| Crystal | Symmetry | System | Method | Volume per atom [Å^3/atom] |
|---|---|---|---|---|
| ordered ZnSe0.4Te0.6 | I-4m2 | - | TM | 26 |
| ZrTiC2 | Pmmn | - | SG4 | 11 |
| NbP2 | C2/m | -1% biaxial strain in the (001) plane | PET-OMat-S (machine-learned potential) | 16 |
| SnGa2ZnN4 | I-4 | - | MACE-MPA-0+D3(BJ) (machine-learned potential) | 12 |
| InAl4Sb3As2 | I-4m2 | - | DFT-LDA | 27 |
| Li7Sb | P-6m2 | - | DFT (r2SCAN) | 19 |
| SrAgIrGe2 | I-4m2 | - | HSEsol+SOC | 20 |
| In2HgTeSe3 | Cm | - | r2SCAN+D3(BJ) | 30 |
| CSi2 | C2/m | - | DFT (PBEsol) | 13 |
| SbSeBr | P3m1 | - | PET-OMat-S+D3(BJ) (machine-learned potential) | 30 |
| Mo2HfN | P4/nmm | - | PET-OMat-S (machine-learned potential) | 14 |
| SrPtAs | I41md | - | PET-MAD-S 1.6 (machine-learned potential) | 23 |